TiNi$_{5}$P (space group P4/mmm); PET-OMat-S (machine-learned potential); elastic constant C44: 92.47 GPa; Poisson's ratio (Hill average): 0.315; longitudinal speed of sound in a polycrystal: 6.231 km/s; transverse speed of sound in a polycrystal: 3.239 km/s; elastic Debye temperature: 474.3 K
Be2CdZn3Se6 (space group P3m1); PET-OMat-S (machine-learned potential); elastic constant C44: 25.20 GPa; Poisson's ratio (Hill average): 0.290; longitudinal speed of sound in a polycrystal: 4.400 km/s; transverse speed of sound in a polycrystal: 2.394 km/s; elastic Debye temperature: 281.8 K
WMo$_{8}$ (space group I4/mmm); PET-MAD-S 1.6 (machine-learned potential); elastic constant C44: 101.4 GPa; Poisson's ratio (Hill average): 0.262; longitudinal speed of sound in a polycrystal: 5.356 km/s; transverse speed of sound in a polycrystal: 3.043 km/s; elastic Debye temperature: 401.0 K
Hf$_{2}$Ti$_{3}$VN$_{6}$ (space group P-3m1); PET-MAD-S 1.6 (machine-learned potential); elastic constant C44: 185.8 GPa; Poisson's ratio (Hill average): 0.253; longitudinal speed of sound in a polycrystal: 7.143 km/s; transverse speed of sound in a polycrystal: 4.106 km/s; elastic Debye temperature: 628.1 K
Li$_{3}$AgI$_{4}$ (space group I-42m); SevenNet-0 (machine-learned potential); elastic constant C44: 5.62 GPa; Poisson's ratio (Hill average): 0.360; longitudinal speed of sound in a polycrystal: 2.260 km/s; transverse speed of sound in a polycrystal: 1.056 km/s; elastic Debye temperature: 109.3 K
MgRhCuSn (space group F-43m); DFT-PBEsol; elastic constant C44: 75.33 GPa; Drude plasma energy (mean over directions): 6.701 eV; resistivity times mean free path, ρλ (mean over directions): 8.987 10⁻¹⁶ Ω m²; Poisson's ratio (Hill average): 0.374
Ga$_{7}$NAs$_{6}$ (space group R3m); PET-OMat-S (machine-learned potential); elastic constant C44: 31.47 GPa; Poisson's ratio (Hill average): 0.299; Vickers hardness (empirical estimate): 4.377 GPa; longitudinal speed of sound in a polycrystal: 4.447 km/s; transverse speed of sound in a polycrystal: 2.380 km/s; elastic Debye temperature: 282.2 K
Ta2NbN3 (space group P-62c); PET-OMat-S (machine-learned potential); elastic constant C44: 188.9 GPa; Poisson's ratio (Hill average): 0.258; longitudinal speed of sound in a polycrystal: 6.736 km/s; transverse speed of sound in a polycrystal: 3.850 km/s; elastic Debye temperature: 562.0 K
RbKPtH$_{2}$ (space group R3m); MACE-MPA-0+D3(BJ) (machine-learned potential); elastic constant C44: 5.27 GPa; Poisson's ratio (Hill average): 0.379; longitudinal speed of sound in a polycrystal: 2.532 km/s; transverse speed of sound in a polycrystal: 1.119 km/s; elastic Debye temperature: 128.2 K
NaIBr2 (space group R-3m); DFT (LDA); elastic constant C44: -2.22 GPa
Nb$_{3}$Co$_{2}$Al$_{3}$ (space group P-62m); PET-OMat-S (machine-learned potential); elastic constant C44: 37.57 GPa; Poisson's ratio (Hill average): 0.377; longitudinal speed of sound in a polycrystal: 5.745 km/s; transverse speed of sound in a polycrystal: 2.556 km/s; elastic Debye temperature: 343.9 K
LaLuZrGa2 (space group I-4m2); PET-OMat-S (machine-learned potential); elastic constant C44: 31.69 GPa; Poisson's ratio (Hill average): 0.298; longitudinal speed of sound in a polycrystal: 3.630 km/s; transverse speed of sound in a polycrystal: 1.946 km/s; elastic Debye temperature: 221.1 K
WNbMo4 (space group P-3m1); HISS; elastic constant C44: 153.9 GPa; Poisson's ratio (Hill average): 0.305; longitudinal speed of sound in a polycrystal: 6.274 km/s; transverse speed of sound in a polycrystal: 3.320 km/s; elastic Debye temperature: 440.7 K
ordered Zn$_{0.2}$Cd$_{0.8}$S$_{0.4}$Se$_{0.6}$ (space group R3m); PET-MAD-S 1.6 (machine-learned potential); elastic constant C44: 14.95 GPa; Poisson's ratio (Hill average): 0.357; longitudinal speed of sound in a polycrystal: 3.838 km/s; transverse speed of sound in a polycrystal: 1.808 km/s; elastic Debye temperature: 204.0 K
Nb$_{6}$WPt (space group I4/mmm); MACE-MPA-0 (machine-learned potential); elastic constant C44: 47.86 GPa; Poisson's ratio (Hill average): 0.383; longitudinal speed of sound in a polycrystal: 5.249 km/s; transverse speed of sound in a polycrystal: 2.289 km/s; elastic Debye temperature: 296.2 K
Ir$_{5}$Co (space group P4/mmm); PET-OMat-S (machine-learned potential); elastic constant C44: 231.7 GPa; highest zone-centre vibration of the computed cell: 240.3 cm⁻¹; Poisson's ratio (Hill average): 0.232; longitudinal speed of sound in a polycrystal: 5.260 km/s; transverse speed of sound in a polycrystal: 3.108 km/s; elastic Debye temperature: 426.1 K